Simulation summary

| Crystal | Symmetry | Method | Remark | Mixing enthalpy with respect to P2/m NbSnS₄ and P2/m NbSnSe₄ [meV/atom] |
|---|---|---|---|---|
| NbSnSe2S2 | P2/m | MACE-MPA-0 (machine-learned potential) | doubtful: it includes the strain energy of another functional's geometry | -18.66 |